First-principles data

| compound | symmetry | functional | crystal density [g/cm3] | energy relative to competing phases [meV per atom] | cohesive energy per atom [eV atom⁻¹] | DOS at EF [per eV per atom] |
|---|---|---|---|---|---|---|
| Ni₂Zn₂Ga | P-3m1 | r2SCAN | 7.83 | 73 | 3.25 | 0.53 |